First-principles data

Q: What does r2SCAN+rVV10 give for AgPS3 (P4_2/mnm, no. 136)?
A: The ΔEf is -0.2 eV per atom.

Task: estimate the r2SCAN+rVV10 result for PtLa7Cl12 (R-3, no. 148).
Answer: Bader volume averaged over La sites 23.5 Å^3, Bader volume averaged over Pt sites 36.9 Å^3 and Bader volume averaged over Cl sites 34.8 Å^3

Task: estimate the r2SCAN result for ZrAgSi2O7 (C2, no. 5).
Answer: ΔEf -2.6 eV per atom

Task: estimate the r2SCAN result for Sn4Cu4Hf3 (I-42m, no. 121).
Answer: electron occupation of the 5d subshell per hafnium atom 3.1, occupied Hf 5d band centre relative to EF -2.48 eV, electron occupation of the 3d subshell per copper atom 9.6, occupied Cu 3d band centre relative to EF -3.88 eV, electron occupation of the 5s subshell per tin atom 1.4 and occupied Sn 5s band centre relative to EF -7.77 eV